Calculations on Sr2CaAg in P4mm with DFT (r2SCAN) yield a ρλ along the worst axis of 71.1 ×10⁻¹⁶ Ω m² and a spin polarisation of the current of 0.0 %.

Calculations on electrons in Ba4SrSn5O15 in P4/mmm with HSE06 with spin–orbit coupling yield a Seebeck coefficient at 600 K and a carrier concentration of 1e+18 cm⁻³ of -383 uV/K, a Seebeck coefficient at 600 K and a carrier concentration of 1e+19 cm⁻³ of -194 uV/K and a Seebeck coefficient at 600 K and a carrier concentration of 1e+20 cm⁻³ of -52 uV/K.

With r²SCAN+rVV10, we obtain for the 197Au Mössbauer spectrum of rhombohedral Rb₈Au₃Br₄Cl in R-3m an Au quadrupole splitting of -0.08 mm/s, a principal EFG component V_zz at the Au site of -0.75 ×10²¹ V/m² and a quadrupole asymmetry parameter for gold of 0.51.

Calculations on monoclinic K₂Ho₂US₆ in C2/m with r²SCAN+rVV10 yield an abs(m_s) on U (SOC, no 4f moments) of 1.77 μB.